Q: What does DFT-HSE06 give for RbNa<sub>2</sub>LiSc<sub>4</sub>O<sub>8</sub> [R3m, no. 160]?
A: The magnetization M is 0.00 μB/atom.

Task: estimate the DFT-r2SCAN result for Co<sub>2</sub>AlB<sub>2</sub> [C2/m, no. 12].
Answer: magnetization M 0.00 μB/atom

Task: estimate the DFT-r2SCAN result for Zr<sub>16</sub>Si<sub>4</sub>C<sub>5</sub>N<sub>15</sub> [P3m1, no. 156].
Answer: magnetization M 0.00 μB/atom

Task: estimate the DFT-r2SCAN result for PtIn [Pm-3m, no. 221].
Answer: magnetization M 0.00 μB/atom

Q: What does r²SCAN+U give for CuBeO<sub>2</sub> [P4<sub>2</sub>/mmc, no. 131]?
A: The magnetization M is 0.00 μB/atom.

Q: What does r²SCAN+U+rVV10 give for Cu<sub>3</sub>Ta<sub>2</sub>O<sub>8</sub> [P-1, no. 2]?
A: The magnetization M is 0.00 μB/atom.

Task: estimate the DFT-r2SCAN result for BaYCuSe<sub>3</sub> [P2<sub>1</sub>/m, no. 11].
Answer: magnetization M 0.00 μB/atom

Task: estimate the DFT-r2SCAN result for AuSbTe [P3m1, no. 156].
Answer: magnetization M 0.00 μB/atom

Q: What does DFT (LDA) give for Al<sub>4</sub>SiC<sub>4</sub> [Pmmn, no. 59]?
A: The magnetization M is 0.00 μB/atom.

Task: estimate the DFT-r2SCAN result for Rb<sub>3</sub>Y<sub>18</sub>Sn<sub>4</sub>Se<sub>17</sub> [C2/m, no. 12].
Answer: magnetization M 0.00 μB/atom

Q: What does r²SCAN+rVV10 give for CaB<sub>2</sub>C<sub>2</sub> [I4/mcm, no. 140]?
A: The magnetization M is 0.00 μB/atom.

Q: What does rev-vdW-DF2 give for (NF<sub>4</sub>)(AsF<sub>6</sub>) [P4/n, no. 85]?
A: The magnetization M is 0.00 μB/atom.

Task: estimate the DFT-r2SCAN result for Ti4SiB6 [Cmmm] (remark: the magnetic order is undecided).
Answer: magnetization M 0.05 μB/atom

Task: estimate the DFT-PBEsol result for TmV<sub>17</sub>B<sub>36</sub> [P6/mmm, no. 191] (remark: 4f moments left out).
Answer: magnetization M 0.00 μB/atom

Q: What does DFT-r2SCAN give for Ni<sub>4</sub>GaSi<sub>7</sub> [Cm, no. 8]?
A: The magnetization M is 0.00 μB/atom.

Q: What does optB86b-vdW give for DyICl<sub>2</sub> [C2/m, no. 12] (remark: 4f moments left out)?
A: The magnetization M is 0.00 μB/atom.

Q: What does DFT-r2SCAN give for CoPdN [P4/mmm, no. 123]?
A: The magnetization M is 0.00 μB/atom.

Task: estimate the r²SCAN+rVV10 result for V<sub>2</sub>S<sub>3</sub> [P2<sub>1</sub>/m, no. 11].
Answer: magnetization M 0.00 μB/atom

Task: estimate the DFT-r2SCAN result for NiAsP [Cc, no. 9].
Answer: magnetization M 0.00 μB/atom

Q: What does DFT-r2SCAN give for Ta<sub>20</sub>N<sub>19</sub> [R-3m, no. 166]?
A: The magnetization M is 0.00 μB/atom.

Q: What does r²SCAN+rVV10 give for BaSi(PO<sub>4</sub>)N [P3<sub>2</sub>21, no. 154]?
A: The magnetization M is 0.00 μB/atom.

Task: estimate the r²SCANh result for Mg<sub>11</sub>PtW<sub>12</sub>O<sub>48</sub> [P2, no. 3].
Answer: magnetization M 0.00 μB/atom

Task: estimate the DFT-r2SCAN result for K<sub>6</sub>W<sub>2</sub>O<sub>9</sub> [Fm-3m, no. 225].
Answer: magnetization M 0.00 μB/atom

Q: What does DFT-r2SCAN give for Nb3C2As [P63/mmc]?
A: The magnetization M is 0.00 μB/atom.

Task: estimate the DFT-r2SCAN result for Cs<sub>2</sub>PbS<sub>3</sub> [C2/m, no. 12].
Answer: magnetization M 0.00 μB/atom

Task: estimate the DFT-r2SCAN result for Zr4N5 [P21/m].
Answer: magnetization M 0.00 μB/atom

Q: What does DFT-r2SCAN give for Cs<sub>2</sub>PbZnO<sub>4</sub> [Pc, no. 7]?
A: The magnetization M is 0.00 μB/atom.

Q: What does DFT-PBEsol give for TiRuTe [F-43m, no. 216]?
A: The magnetization M is 0.00 μB/atom.

Q: What does r²SCAN+rVV10 give for AgBi<sub>15</sub>O<sub>8</sub>F<sub>32</sub> [P1, no. 1]?
A: The magnetization M is 0.00 μB/atom.

Task: estimate the DFT-r2SCAN result for PbSnNb<sub>2</sub>S<sub>4</sub> [P3m1, no. 156].
Answer: magnetization M 0.00 μB/atom

Q: What does DFT-r2SCAN give for CsMg<sub>4</sub>Ga<sub>4</sub>AlTe<sub>12</sub> [P1, no. 1]?
A: The magnetization M is 0.00 μB/atom.

Task: estimate the DFT-r2SCAN result for TlTaF6 [R-3m].
Answer: magnetization M 0.00 μB/atom